Computed values

optB88-vdW on rev-vdW-DF2 geometries run on bare (0001)-oriented cobalt surface, ordered monolayer of the alkyne C8H6 (R-C≡CH → RCC* + ½ H2, R = phenyl), areal density 4.76 nm⁻², 2-molecule supercell (remark: not checked against measurements; noisy by about 0.05 eV) finished: surface work function prior to functionalisation = 5.23 eV
LC-ωPBE-D3(BJ)/SMD//B3LYP-D4 run on oxalic-acid wet-etch step cleaving the Mo-O bond of MoO₂(OH)-OMoO₂OH, a cluster representing MoO₃, in water, explicit solvation by 3 further H2O, 1 mol dm⁻³ etchant, mechanism in which the metal first coordinates the new ligand (remark: this method missed its lab check; rough, as its top isn't a saddle; the metal has fewer neighbors than in many solids, so may react far more easily than its film; the metal may hold too few waters; ωB97M-V's barriers on metals are below measured ones; forms with a further bridge, which can be much lower, were left out) finished: maximum Gibbs energy rise from the reactants or any minimum to a later transition state at 25 °C = 36.8 kJ mol⁻¹, log10 of the reaction rate per bond in 1/s from the Eyring equation at 25 °C with 1 M etchant = 6.4
dielectric-dependent r²SCAN hybrid on r²SCAN geometries run on Ge (Fd3̄m, no. 227), Ti interstitial at the 30° Shockley partial dislocation, Burgers vector 1/6⟨112⟩, line along ⟨110⟩, glide plane (111), core structure: glide set, with its core atoms paired along the line, one defect per 16.1 Å of line (remark: the same calculation in r2SCAN missed its lab check in Si; an electronic state is unsure) finished: binding energy to the dislocation (positive = attractive) for a mid-gap Fermi level, charge state 0 at the core and +1 in the bulk = 0.22 eV
ωB97M-V/SMD//B3LYP-D4 run on Si-O bond cleavage in Si(CF₃)(OH)₂-OSiH₃ by HF₂⁻ in water (cluster model of a low-k film or silane monolayer), extra explicit waters: 3, etchant: 1 M, mechanism: associative (remark: this method missed its lab check) finished: maximum Gibbs energy rise from the reactants or any minimum to a later transition state at 25 °C = 32.1 kJ mol⁻¹, log10 of the reaction rate per bond in 1/s from the Eyring equation at 25 °C with 1 M etchant = 7.2
HSE06 on r²SCAN geometries run on a-In–Ga–Zn–O with cation ratio In:Ga:Zn = 2:3:1, O atom (bonded to 1 In, 1 Ga and 1 Zn; 3.17 Å from the defect) at an O vacancy (charge 0; the missing O was bonded to 2 In and 2 Ga; nearest metals Ga at 1.7 Å, In at 1.9 Å, Ga at 2.6 Å, In at 2.7 Å and Ga at 3.6 Å) (remark: such values missed their lab check; a learned potential made the glass) finished: C_Q (e²qQ/h) of ¹⁷O = 5.84 MHz
harmonic transition-state theory on optB88-vdW//rev-vdW-DF2 run on adsorbed cyclo[CH(SiCl₂)CHCHCHCH] → adsorbed cyclopentadienyl + adsorbed SiCl₂ on MoSi₂(110) in its tetragonal form, Mo/Si-terminated (remark: the same calculation in rev-vdW-DF2 missed its lab check on barriers) finished: log10 of the rate constant of the forward reaction in s⁻¹ at 200 °C = 4.0, log10 of the rate constant of the forward reaction in s⁻¹ at 300 °C = 5.9, log10 of the rate constant of the forward reaction in s⁻¹ at 400 °C = 7.3, log10 kb (s⁻¹ per site, unit coverages) at 300 °C = 10.6
r²SCAN on HSE06 geometries run on 4H-SiC (P63mc), Ga on Si's site next to interstitial H, 4H polytype, charge -1, spin 1/2, on the quasi-cubic site of Si, about Cs symmetry, nucleus: Si with 4 C at 1.88 to 1.89 Å, 3.97 Å from the atom with the most spin (remark: this charge is never the stable one) finished: local spin population from Voronoi analysis = 0.017 electrons
r²SCAN run on Al₃Sc (Pm3̄m, no. 221), vacancy-mediated migration of Hf, starting from Hf_Al + V_Al, lowest-energy pair with Hf moved to the Sc site (remark: not checked against measurements; the host rearranges differently round the pair and the lone vacancy) finished: solute–vacancy binding enthalpy at 0 K (positive when the pair is bound) = 0.35 eV
r²SCAN+rVV10//rev-vdW-DF2 run on reaction Ru(C2H5)Cp(CO)* → Ru(C2H5)(Cp)* + CO* on Ru(10-15) (remark: the same calculation in rev-vdW-DF2 missed its lab check; an adsorbate's ring lies on the surface, and has nearly left its metal) finished: activation barrier relative to the adsorbed reactant = 0.11 eV
HSE06 ΔSCF on r²SCAN+rVV10 geometries run on fluorinated bixbyite Y2O3(111), with 3.1 bridging F per nm², O atom (in C2H3O2; bonded to C, and to Y of the surface) of reacted acetic acid (split into C2H3O2 (on Y) and H (on O)), coverage 0.52 per nm² (remark: its lab check passed, but had no case like this; other products may be lower) finished: BE(O 1s) relative to E_vac of the surface prior to adsorption (single-line experimental calibration) = 536.77 eV, O 1s core-level shift with respect to the substrate line = 2.85 eV
harmonic transition-state theory on rev-vdW-DF2 run on the reaction H2* → 2 H* on Si-terminated PtSi(011) (axes b < a < c) precovered with 12.7 Pt per nm², 1.58 nm² cell (remark: this method missed its lab check on clean surfaces' barriers; the layer has a lower arrangement that the search missed; the surface itself rearranges; counts from the reactant's rearranged layer; the layer is metastable) finished: log10 of the reactive sticking coefficient at 300 °C = -0.5
HSE run on wurtzite AlN (P63mc), W on Al's site, charge -1, spin 2, about Cs symmetry, nucleus: N with 3 Al at 1.84 to 1.85 Å and 1 W at 2.03 Å, 2.03 Å from the atom with the most spin (remark: sensitive to the k-mesh) finished: isotropic ¹⁴N hfcc = 0.05 MHz, nitrogen-14 anisotropic hyperfine parameter (A∥ − a)/2 = -1.16 MHz, ¹⁴N NQCC = 0.66 MHz, nuclear quadrupole coupling asymmetry η = 0.81, local spin population from Voronoi analysis = 0.166 electrons, local p-channel spin population (PAW-sphere projection) = 0.043 electrons
DD-PBE0 on HSE06 geometries run on beta-Si₃N₄, substitutional Hf impurity at the Si site complexed with a substitutional C impurity at the Si site (HfSi–CSi), charge -3, spin 1/2, about C1 symmetry, nucleus: N with 1 C at 1.42 Å and 2 Si at 1.70 to 1.72 Å, 1.42 Å from the atom with the most spin finished: isotropic ¹⁴N hfcc = 4.72 MHz, nitrogen-14 anisotropic hyperfine parameter (A∥ − a)/2 = 2.29 MHz, ¹⁴N NQCC = -2.81 MHz, local spin population from Voronoi analysis = 0.049 electrons
PBEsol on HSE06 geometries run on HfO2 (Pca21), La on Hf's site next to Mg on Hf's site, charge 0, spin 1/2, about C1 symmetry, nucleus: Hf with 7 O at 2.03 to 2.26 Å, 2.11 Å from the atom with the most spin (remark: the electron may be partly the host's own) finished: local spin population from Voronoi analysis = -0.013 electrons
r²SCAN run on W_Ni substitution at the CSL Σ5 (310)[001] symmetric tilt boundary in CaF2-structured NiSi₂, Ni substitutional site, 1.9 Å off the boundary plane, 1 solute/0.92 nm² (remark: not checked against measurements) finished: segregation energy from substitutional solution in the NiSi₂ bulk (negative when the solute is bound) = 0.21 eV
r²SCAN+rVV10 run on H-covered 3C-SiC(001)-2×1, neutral Ga atom on Si's site, 1.52 nm² cell (remark: this method missed its lab check; a carrier lies partly on the slab's underside) finished: E_seg(9→1), top layer, negative = favourable = -0.70 eV, segregation energy from layer 9 to layer 3 (between dimer rows), negative if favorable = 0.16 eV, segregation energy from the ninth to the third atomic layer (under a dimer row), negative if favourable = -0.04 eV, E_seg from the 9th to the 1st (top) atomic layer with that site's H going to the gas as ½ H₂, negative if favorable = -0.83 eV
r²SCAN run on monoclinic ZrO₂, substitutional Si impurity at the Zr site complexed with a substitutional F impurity at the O site (SiZr–FO), charge +1, at a 3-fold site of O, C1 symmetry, atom: the defect's Si, with 5 O as neighbours finished: maximum eigenvalue of the atom's 3×3 on-site Hessian block (all other atoms frozen) = 29.5 eV/Å², middle eigenvalue of the on-site force-constant matrix with all other atoms held fixed = 24.2 eV/Å², on-site force constant along the softest direction (all other atoms fixed) = 23.0 eV/Å²
r²SCAN+rVV10//rev-vdW-DF2 run on the reaction CH2CH* → C2H2* + H* on Co/Si-terminated CoSi2(110) (remark: the same calculation in rev-vdW-DF2 missed its lab check) finished: activation barrier relative to the adsorbed reactant = 0.63 eV
r²SCAN run on (V_N + 2H) defect near the interface of Al₂O₃ with the GaN(0001) substrate, at a depth of 0.9 Å in GaN, measured from interface 2 between its N face (0001̄) and Al₂O₃ (remark: one site in one model; this method missed its lab check) finished: Ga-H bond distance, charge state +3 = 1.843 angstrom, ωe of the Ga-H stretch, charge state +3 = 969 cm⁻¹, harmonic Ga–D stretching frequency, charge state +3 = 691 cm⁻¹, anharmonic Ga-deuterium stretching vibrational frequency in the +3 charge state = 682 cm⁻¹
HSE06 + one-dimensional multiphonon theory run on wurtzite BeO, substitutional Li impurity at the Be site (LiBe), total magnetic moment 1 μB for q = 0 and 0 μB for q = -1 (remark: from an extrapolated curve; near or past the s-wave limit, so it only shows fast capture; such values missed their lab check badly, and real capture can be far faster) finished: σp (direct multiphonon, 300 K, q = -1) = 2.4e-12 cm², σp (direct multiphonon, 150 K, q = -1) = 4.9e-12 cm², σp (direct multiphonon, 450 K, q = -1) = 1.6e-12 cm², direct multiphonon rate coefficient for hole capture at T = 300 K into the defect with initial charge q = -1 = 2.3e-05 cm³/s, thermal activation energy of σp near 300 K, hole capture by the defect in charge state -1 = -0.03 eV
r²SCAN+rVV10 run on tetragonal (P42/nmc) HfO2 with Sc on 6.25% of the cation sites and Mo on 3.12% of the cation sites, stress-free, one quasi-random Hf29Sc2MoO64 cell (remark: not checked against measurements) finished: min(apc, bpc, cpc) = 5.046 angstrom, intermediate pseudo-cubic cell parameter = 5.050 angstrom, pseudocubic long-axis length = 5.171 angstrom
LAK with a full core hole on r²SCAN geometries run on a-InZnO (In:Zn = 2:1), O atom (neighbours Zn at 1.93 Å (which has 4 O), Zn at 2.03 Å (4 O), Zn at 2.05 Å (4 O), In at 2.22 Å (6 O)), quenched sample no. 1, free of defects, convolved with a 1 eV broadening function, energies calibrated on the observed peak of ZnO (remark: not checked against measurements; a learned potential made the glass) finished: cross section at the 1st of 3 maxima in the O K-edge NEXAFS spectrum = 1.14 Mb, O K-edge absorption cross section at the 2nd of 3 peaks = 0.48 Mb, O K-edge absorption cross section at the 3rd of 3 peaks = 0.39 Mb
ωB97M-V//ωB97X-D3(BJ) run on gas-phase reaction of CuI with (CH₃)₃CNH₂ giving Cu((CH₃)₃CNH) and HI (remark: this method missed its lab check on transition metals' reaction enthalpies) finished: enthalpy of reaction at 298 K = 181.7 kJ mol⁻¹, molar Gibbs energy change on reaction at 100 °C and a pressure of 1 bar = 182.7 kJ mol⁻¹, molar Gibbs energy change on reaction at 200 °C and a pressure of 1 bar = 183.2 kJ mol⁻¹, molar Gibbs energy change on reaction at 300 °C and a pressure of 1 bar = 183.6 kJ mol⁻¹, molar Gibbs energy change on reaction at 400 °C and a pressure of 1 bar = 184.0 kJ mol⁻¹
TASK on r²SCAN+rVV10 geometries run on a shorted capacitor of polar (Pca21) Hf0.5Zr0.5O2 (001) on Ti-ended TiN(111) and under Al(111), 8 cation planes thick, ordered alloy, rock-salt TiN and fcc Al strained to fit the film, abrupt single-domain model, polarization counted from cubic fluorite, polarized away from the top interface (remark: not checked against measurements; the top electrode is strained by up to 6.9%; an electrode reconstructed; the film became distorted at an interface) finished: out-of-plane internal field E_int in the film (positive if parallel to the polarization) = -5.8 MV/cm
r²SCAN run on corundum (Al₂O₃), native O interstitial complexed with a substitutional Hf impurity at the Al site (Oᵢ–Hf(Al)), charge +2, C1 symmetry, local vibrational mode: the only one, mainly a stretch of O-O finished: KE(defect O)/KE(mode) = 0.47, fraction of the mode's kinetic energy on one O atom 1.38 Å from the defect O atom = 0.46, tilt of the defect O atom's oscillation direction away from the c-axis = 87 °
HSE run on h-BN, B on the N site complexed with a substitutional Al impurity at the B site (BN–AlB), at the measured lattice, charge +3, spin 1/2, about Cs symmetry, nucleus: N with 3 B at 1.43 to 1.49 Å, 3.17 Å from the atom with the most spin, mean of 2 alike finished: local p-channel spin population (PAW-sphere projection) = 0.016 electrons
r²SCAN on r²SCAN+rVV10 geometries run on bare (111)-oriented aluminum surface, reacted N2O (split into N2 (with no bond to the surface) and O (on Al)), areal coverage of 0.91 per square nanometer (remark: other products may be lower) finished: work function after adsorption = 4.05 eV
ωB97X-D3(BJ) run on metathesis reaction MoO₂I₂ + Al(C₂H₅)₃ → MoO₂(C₂H₅)I + Al(C₂H₅)₂I in the gas phase finished: first reactant's reacting Mo–I bond length = 2.57 angstrom, Mayer bond order of the reacting Mo-I bond in the first reactant = 1.12, Mo Hirshfeld charge (first reactant) = 0.75 e, separation between the Al and C atoms of the second reactant's reacting bond = 1.96 angstrom, BO_Mayer(Al–C) of the reacting bond in reactant 2 = 1.03, q_Hirshfeld(Al) in reactant 2 = 0.57 e
rev-vdW-DF2 run on adsorbed AlH(CH₃) on the Al-terminated γ-phase TiAl(110) slab with a preadsorbed Cl coverage of 8.8 nm⁻², in-plane cell area 1.37 nm² (remark: the surface itself rearranges; the layer rearranges into a lower form than its reference; the layer has a lower arrangement that the search missed; the search may have missed a lower arrangement of the layer; may include a further rebuilding of the surface; the layer is metastable) finished: net Bader charge of the adsorbate = 0.81 e, ΔΦ (after minus before adsorption) = -0.72 eV, largest harmonic frequency of the adsorbed species = 3034 cm⁻¹
transition-state theory on rev-vdW-DF2//r²SCAN+rVV10 run on silanol-terminated SiO₂(101) in the α-cristobalite structure, αOH = 4.9 OH/nm² (single silanols only), reaction O-V(NMe2)3* + H2O → O-V(NMe2)2(OH)* + HNMe2 (co-reactant's ligand exchange; following O-H* + V(NMe2)4 → O-V(NMe2)3* + HNMe2; the grafted V is bonded to one O of the surface), A = 1.63 nm² per surface cell (remark: r2SCAN+rVV10 missed its lab check on barriers; the products lie above the transition state; the reference surface isn't in its lowest form; the reference surface relaxed to a lower form) finished: log k (base 10, s⁻¹) referenced to the adsorbed state, T = 300 °C = 9.5, log k (base 10, s⁻¹) referenced to the adsorbed state, T = 400 °C = 9.9
LAK on r²SCAN geometries run on amorphous In-Ga oxide (In:Ga = 1:2), Ga atom (bonded to 5 O; 3.07 Å from the defect) at interstitial H (charge -1; as H on metal; nearest metals Ga at 1.6 Å, Ga at 2.2 Å, Ga at 2.6 Å, In at 2.8 Å and Ga at 3.1 Å) (remark: such values missed their lab check; a learned potential made the glass; usually not the lowest form at this charge) finished: ⁷¹Ga C_Q = -15.0 MHz
r²SCAN ΔSCF run on alpha-SnO, substitutional In impurity at the Sn site complexed with a substitutional In impurity at the Sn site (InSn–InSn), charge 0, atom: O with 3 Sn at 2.18 to 2.20 Å and 1 In at 2.30 Å, 2.3 Å from the defect (remark: such values missed their lab check) finished: O 1s initial-state CLS vs. defect-free bulk = -0.12 eV